| Crystal | Space group | Functional | Remark | Net magnetic moment [μB/atom] |
|---|---|---|---|---|
| CaLa2Al | Cmcm | r2SCAN | - | 0.00 |
| LuOBr (lutetium oxide bromide) | P4/nmm, #129 | r2SCAN | - | 0.00 |
| Gd2LuH3S3 | P-6m2, #187 | r2SCAN | - | 0.00 |
| potassium copper iodide KCuI3 | C2/m, #12 | r2SCAN | - | 0.00 |
| bismuth gold sulfide BiAuS2 | C2/m, #12 | rev-vdW-DF2 | - | 0.00 |
| LaNiZn intermetallic | P-62m, #189 | r2SCAN | - | 0.00 |
| MgHPO4 | P2_1, #4 | r2SCAN | - | 0.00 |
| Mn4NF5 | Cmmm, #65 | r²SCAN+U | - | 0.00 |
| KNa2Cu3Te3 | P-6m2 | r2SCAN | - | 0.00 |
| Cs2(BF4)Cl | I4/mcm, #140 | PBEsol | - | 0.00 |
| copper aluminum chromium selenide CuAl2Cr3Se8 | R3m, #160 | r2SCAN | - | 0.00 |
| chromium manganese phosphide CrMnP | P-62m, #189 | PBE | - | 0.85 |
| Ba3Cr2O8 (barium chromate(V)) | R-3m, #166 | r2SCAN | the magnetic order is undecided | 0.00 |
| strontium yttrium indium telluride Sr2YInTe4 | C2/m, #12 | r2SCAN | - | 0.00 |
| Lu2Se3 (lutetium sesquiselenide) | Fddd, #70 | r²SCAN+rVV10 | - | 0.00 |
| lanthanum manganese aluminum oxide La2MnAlO6 | I4/mmm, #139 | r2SCAN | - | 0.00 |